Simulation summary

formula & case & functional & remark & log10 of the uptake rate ratio of Ru(0001) to Si$_3$N$_4$ at 150 °C & log10 of the uptake rate ratio of Ru(0001) to Si$_3$N$_4$ at 250 °C & log10 of the uptake rate ratio of Ru(0001) to Si$_3$N$_4$ at 350 °C \\
\hline
bare Ru(0001) versus amorphous Si$_3$N$_4$ with surface densities of 4.3 nm⁻² NH$_2$ and 4.3 nm⁻² NH & initial uptake of bis(2,4-dimethylpentadienyl)ruthenium after the inhibitor aniline (100 Pa; a full layer wherever it stays), gas-phase precursor at a pressure of 10 Pa & transition-state theory on rev-vdW-DF2//r2SCAN+rVV10 (no better than guessing on published processes) & this method missed its lab check on sticking probabilities; first steps on ideal surfaces, not a film's selectivity; one patch of a glass that a learned potential made; the slab has a lower form; this approach missed its lab check on selectivity; uptake on Ru(0001) may be too high & 5.9 & 3.2 & 2.2 \\